Computed values

r2SCAN+rVV10 predicts that the reaction Si-O + NH3 → Si-NH2 + H-O of one molecule with one Si-O bond in La₂Si₂O₇ in non-crystalline form (at one 1.63 Å bond picked for a low transition state, with the attacked Si bonded to 4 O, and the leaving O to 1 Si and 2 La at angles of 100° and 130° to the bond, at the transition state) (remark: a learned potential made the glass; other bonds change too; the highest of 3 saddles) has a distance between the attacked Si and the leaving O of 1.82 Å, a distance of the molecule's nitrogen atom from the attacked silicon atom of 2.28 Å, a distance between the attacking molecule's nitrogen and the transferring hydrogen of 2.52 Å and an internuclear distance r from the migrating H to the leaving-group O of 0.97 Å.